Simulation summary

According to HSE06 + Boltzmann transport with a constant relaxation time, Al₅Ni₂Zr (I4/mmm, No. 139) (r2SCAN-relaxed structure) (remark: the same calculation in r2SCAN missed its lab check on Hall coefficients for a constant mean free path; so anisotropic that a polycrystal's value can lie far from the mean) has an ordinary weak-field Hall coefficient at 295 K (negative if electron-like) (field along a) of 0.506 ×10⁻¹⁰ m³/C, an ordinary weak-field Hall coefficient at 295 K (negative if electron-like) (field along c) of -0.490 ×10⁻¹⁰ m³/C and an ordinary weak-field Hall coefficient at 295 K (negative if electron-like) (averaged over directions) of 0.174 ×10⁻¹⁰ m³/C.
At the r2SCAN + Boltzmann transport with a constant mean free path level, Au₂Sc (I4/mmm, No. 139) (r2SCAN-relaxed structure) (remark: this method missed its lab check; the mean Hall coefficient's sign depends on the scattering that is assumed) shows an ordinary weak-field Hall coefficient at 295 K (negative if electron-like) (field along a) of -1.20 ×10⁻¹⁰ m³/C, an ordinary weak-field Hall coefficient at 295 K (negative if electron-like) (field along c) of 3.17 ×10⁻¹⁰ m³/C and an ordinary weak-field Hall coefficient at 295 K (negative if electron-like) (averaged over directions) of 0.257 ×10⁻¹⁰ m³/C.
At the RPBE + Boltzmann transport with electron-phonon scattering level, D022 NbPd3 (I4/mmm) (remark: the same calculation in r2SCAN missed its lab check on Hall coefficients for a constant mean free path) shows an ordinary weak-field Hall coefficient at 295 K (negative if electron-like) (field along a) of 4.36 ×10⁻¹⁰ m³/C, an ordinary weak-field Hall coefficient at 295 K (negative if electron-like) (field along c) of 4.57 ×10⁻¹⁰ m³/C, an ordinary weak-field Hall coefficient at 295 K (negative if electron-like) (averaged over directions) of 4.43 ×10⁻¹⁰ m³/C and a phonon-limited Hall mobility at 295 K (from the means over directions) of 30 cm²/(V s).
At the PBEsol + Boltzmann transport with a constant relaxation time level, PtTl2 (I4/mcm) (r2SCAN structure) (remark: the same calculation in r2SCAN missed its lab check on Hall coefficients for a constant mean free path; a component's sign depends on the scattering that is assumed) shows an ordinary weak-field Hall coefficient at 295 K (negative if electron-like) (field along a) of 1.44 ×10⁻¹⁰ m³/C, an ordinary weak-field Hall coefficient at 295 K (negative if electron-like) (field along c) of -2.77 ×10⁻¹⁰ m³/C and an ordinary weak-field Hall coefficient at 295 K (negative if electron-like) (averaged over directions) of 0.034 ×10⁻¹⁰ m³/C.
According to PBEsol + Boltzmann transport with a constant mean free path, CdTi₂C MAX phase (r2SCAN-relaxed structure) (remark: the same calculation in r2SCAN missed its lab check; a component's sign depends on the scattering that is assumed; so anisotropic that a polycrystal's value can lie far from the mean) has an ordinary weak-field Hall coefficient at 295 K (negative if electron-like) (field along a) of 4.52 ×10⁻¹⁰ m³/C, an ordinary weak-field Hall coefficient at 295 K (negative if electron-like) (field along c) of 1.02 ×10⁻¹⁰ m³/C and an ordinary weak-field Hall coefficient at 295 K (negative if electron-like) (averaged over directions) of 3.35 ×10⁻¹⁰ m³/C.
At the LAK + Boltzmann transport with a constant relaxation time level, LuPd3 (Pm-3m) (r2SCAN structure) (remark: the same calculation in r2SCAN missed its lab check on Hall coefficients for a constant mean free path) shows an ordinary weak-field Hall coefficient at 295 K (negative if electron-like) of 1.12 ×10⁻¹⁰ m³/C.
At the r2SCAN + spin-orbit coupling + Boltzmann transport with a constant mean free path level, Sr3Ge2N2 (P21/m) (r2SCAN structure, axes b < a < c) (remark: the same calculation in r2SCAN missed its lab check; so anisotropic that a polycrystal's value can lie far from the mean; numerically unsure, as it hardly conducts in one direction) shows an ordinary weak-field Hall coefficient at 295 K (negative if electron-like) (averaged over directions) of 2.19 ×10⁻¹⁰ m³/C.
At the HSE06 + Boltzmann transport with a constant mean free path level, Ni3Sn (P63/mmc) (r2SCAN structure) (remark: the same calculation in r2SCAN missed its lab check; the mean Hall coefficient's sign depends on the scattering that is assumed; so anisotropic that a polycrystal's value can lie far from the mean) shows an ordinary weak-field Hall coefficient at 295 K (negative if electron-like) (field along a) of -2.65 ×10⁻¹⁰ m³/C, an ordinary weak-field Hall coefficient at 295 K (negative if electron-like) (field along c) of 0.281 ×10⁻¹⁰ m³/C and an ordinary weak-field Hall coefficient at 295 K (negative if electron-like) (averaged over directions) of -1.67 ×10⁻¹⁰ m³/C.
According to HSE06 + Boltzmann transport with a constant relaxation time, Lu2Zn17 (R-3m) (r2SCAN structure) (remark: the same calculation in r2SCAN missed its lab check on Hall coefficients for a constant mean free path; the mean Hall coefficient's sign depends on the scattering that is assumed) has an ordinary weak-field Hall coefficient at 295 K (negative if electron-like) (field along a) of -0.651 ×10⁻¹⁰ m³/C, an ordinary weak-field Hall coefficient at 295 K (negative if electron-like) (field along c) of 0.317 ×10⁻¹⁰ m³/C and an ordinary weak-field Hall coefficient at 295 K (negative if electron-like) (averaged over directions) of -0.328 ×10⁻¹⁰ m³/C.
According to PBEsol + Boltzmann transport with a constant relaxation time, D023-ZrGa3 (I4/mmm) (r2SCAN structure) (remark: the same calculation in r2SCAN missed its lab check on Hall coefficients for a constant mean free path; so anisotropic that a polycrystal's value can lie far from the mean) has an ordinary weak-field Hall coefficient at 295 K (negative if electron-like) (field along a) of -4.87 ×10⁻¹⁰ m³/C, an ordinary weak-field Hall coefficient at 295 K (negative if electron-like) (field along c) of -2.40 ×10⁻¹⁰ m³/C and an ordinary weak-field Hall coefficient at 295 K (negative if electron-like) (averaged over directions) of -4.05 ×10⁻¹⁰ m³/C.
At the LAK + Boltzmann transport with a constant mean free path level, YPtIn (P-62m) (r2SCAN structure) (remark: the same calculation in r2SCAN missed its lab check; so anisotropic that a polycrystal's value can lie far from the mean) shows an ordinary weak-field Hall coefficient at 295 K (negative if electron-like) (field along a) of 2.36 ×10⁻¹⁰ m³/C, an ordinary weak-field Hall coefficient at 295 K (negative if electron-like) (field along c) of 9.32 ×10⁻¹⁰ m³/C and an ordinary weak-field Hall coefficient at 295 K (negative if electron-like) (averaged over directions) of 4.68 ×10⁻¹⁰ m³/C.
According to PBEsol + Boltzmann transport with a constant relaxation time, beta-Pd₂As (r2SCAN-relaxed structure) (remark: the same calculation in r2SCAN missed its lab check on Hall coefficients for a constant mean free path) has an ordinary weak-field Hall coefficient at 295 K (negative if electron-like) (field along a) of 0.258 ×10⁻¹⁰ m³/C, an ordinary weak-field Hall coefficient at 295 K (negative if electron-like) (field along c) of 1.11 ×10⁻¹⁰ m³/C and an ordinary weak-field Hall coefficient at 295 K (negative if electron-like) (averaged over directions) of 0.543 ×10⁻¹⁰ m³/C.
According to LAK + Boltzmann transport with a constant mean free path, Al₂NiY (Cmcm, No. 63) (r²SCAN meta-GGA geometry, axes labelled b, c, a from longest to shortest) (remark: the same calculation in r2SCAN missed its lab check; a component's sign depends on the scattering that is assumed; so anisotropic that a polycrystal's value can lie far from the mean) has an ordinary weak-field Hall coefficient at 295 K (negative if electron-like) (field along a) of -0.726 ×10⁻¹⁰ m³/C, an ordinary weak-field Hall coefficient at 295 K (negative if electron-like) (field along b) of 4.84 ×10⁻¹⁰ m³/C, an ordinary weak-field Hall coefficient at 295 K (negative if electron-like) (field along c) of 3.02 ×10⁻¹⁰ m³/C and an ordinary weak-field Hall coefficient at 295 K (negative if electron-like) (averaged over directions) of 2.38 ×10⁻¹⁰ m³/C.
At the HSE06 + Boltzmann transport with a constant relaxation time level, AlHfAu₂ (Fm-3m, No. 225) (r2SCAN-relaxed structure) (remark: the same calculation in r2SCAN missed its lab check on Hall coefficients for a constant mean free path; the lattice has imaginary phonons at 295 K in one or more functionals) shows an ordinary weak-field Hall coefficient at 295 K (negative if electron-like) of -3.87 ×10⁻¹⁰ m³/C.
At the PBEsol + Boltzmann transport with a constant relaxation time level, Sn₄Pd (Ccce, No. 68) (r2SCAN cell and atomic positions, with b > a > c) (remark: the same calculation in r2SCAN missed its lab check on Hall coefficients for a constant mean free path; the mean Hall coefficient's sign depends on the scattering that is assumed) shows an ordinary weak-field Hall coefficient at 295 K (negative if electron-like) (field along a) of 1.11 ×10⁻¹⁰ m³/C, an ordinary weak-field Hall coefficient at 295 K (negative if electron-like) (field along b) of 0.958 ×10⁻¹⁰ m³/C, an ordinary weak-field Hall coefficient at 295 K (negative if electron-like) (field along c) of 1.29 ×10⁻¹⁰ m³/C and an ordinary weak-field Hall coefficient at 295 K (negative if electron-like) (averaged over directions) of 1.12 ×10⁻¹⁰ m³/C.
At the HSE06 + Boltzmann transport with a constant mean free path level, LaNiIn4 (Cmcm) (r2SCAN structure, axes a < c < b) (remark: the same calculation in r2SCAN missed its lab check; a component's sign depends on the scattering that is assumed) shows an ordinary weak-field Hall coefficient at 295 K (negative if electron-like) (field along a) of 1.10 ×10⁻¹⁰ m³/C, an ordinary weak-field Hall coefficient at 295 K (negative if electron-like) (field along b) of 3.93 ×10⁻¹⁰ m³/C, an ordinary weak-field Hall coefficient at 295 K (negative if electron-like) (field along c) of 4.58 ×10⁻¹⁰ m³/C and an ordinary weak-field Hall coefficient at 295 K (negative if electron-like) (averaged over directions) of 3.21 ×10⁻¹⁰ m³/C.
At the LAK + Boltzmann transport with a constant relaxation time level, full-Heusler Ga₂IrLi (r2SCAN-relaxed structure) (remark: the same calculation in r2SCAN missed its lab check on Hall coefficients for a constant mean free path) shows an ordinary weak-field Hall coefficient at 295 K (negative if electron-like) of 1.11 ×10⁻¹⁰ m³/C.
At the PBEsol + Boltzmann transport with a constant mean free path level, η2-CuAl (C2/m) (r2SCAN structure, axes b < c < a) (remark: the same calculation in r2SCAN missed its lab check) shows an ordinary weak-field Hall coefficient at 295 K (negative if electron-like) (averaged over directions) of 1.26 ×10⁻¹⁰ m³/C.
According to LAK + Boltzmann transport with a constant mean free path, rutile NbO2 (P42/mnm) (r2SCAN structure) (remark: the same calculation in r2SCAN missed its lab check; the lattice has imaginary phonons at 295 K in one or more functionals; so anisotropic that a polycrystal's value can lie far from the mean) has an ordinary weak-field Hall coefficient at 295 K (negative if electron-like) (field along a) of -2.12 ×10⁻¹⁰ m³/C, an ordinary weak-field Hall coefficient at 295 K (negative if electron-like) (field along c) of -2.19 ×10⁻¹⁰ m³/C and an ordinary weak-field Hall coefficient at 295 K (negative if electron-like) (averaged over directions) of -2.14 ×10⁻¹⁰ m³/C.
At the HSE06 + Boltzmann transport with a constant relaxation time level, Al₁₂Mo (Im-3, No. 204) (r2SCAN-relaxed structure) (remark: the same calculation in r2SCAN missed its lab check on Hall coefficients for a constant mean free path) shows an ordinary weak-field Hall coefficient at 295 K (negative if electron-like) of -5.16 ×10⁻¹⁰ m³/C.
According to HSE06 + Boltzmann transport with a constant mean free path, Re₃P₄ (C2/m, No. 12) (relaxed using the r2SCAN functional, b the shortest axis and a the longest) (remark: the same calculation in r2SCAN missed its lab check; the mean Hall coefficient's sign depends on the scattering that is assumed; so anisotropic that a polycrystal's value can lie far from the mean) has an ordinary weak-field Hall coefficient at 295 K (negative if electron-like) (averaged over directions) of 0.840 ×10⁻¹⁰ m³/C.
According to HSE06 + Boltzmann transport with a constant mean free path, Cu₂BaSb₂ (P4/nmm, No. 129) (r2SCAN-relaxed structure) (remark: the same calculation in r2SCAN missed its lab check; so anisotropic that a polycrystal's value can lie far from the mean) has an ordinary weak-field Hall coefficient at 295 K (negative if electron-like) (field along a) of 7.38 ×10⁻¹⁰ m³/C, an ordinary weak-field Hall coefficient at 295 K (negative if electron-like) (field along c) of 2.31 ×10⁻¹⁰ m³/C and an ordinary weak-field Hall coefficient at 295 K (negative if electron-like) (averaged over directions) of 5.69 ×10⁻¹⁰ m³/C.
According to HSE06 + Boltzmann transport with a constant mean free path, RbTe₂O₆ (Fd-3m, No. 227) (r2SCAN-relaxed structure) (remark: the same calculation in r2SCAN missed its lab check; its Fermi surface is small, so slight doping could change this greatly; the mean Hall coefficient's sign depends on the scattering that is assumed) has an ordinary weak-field Hall coefficient at 295 K (negative if electron-like) of 50.4 ×10⁻¹⁰ m³/C.
At the r2SCAN + spin-orbit coupling + Boltzmann transport with a constant mean free path level, GaZnLa (P6₃/mmc, No. 194) (r2SCAN-relaxed structure) (remark: the same calculation in r2SCAN missed its lab check; the mean Hall coefficient's sign depends on the scattering that is assumed) shows an ordinary weak-field Hall coefficient at 295 K (negative if electron-like) (field along a) of -0.746 ×10⁻¹⁰ m³/C, an ordinary weak-field Hall coefficient at 295 K (negative if electron-like) (field along c) of -1.51 ×10⁻¹⁰ m³/C and an ordinary weak-field Hall coefficient at 295 K (negative if electron-like) (averaged over directions) of -1.00 ×10⁻¹⁰ m³/C.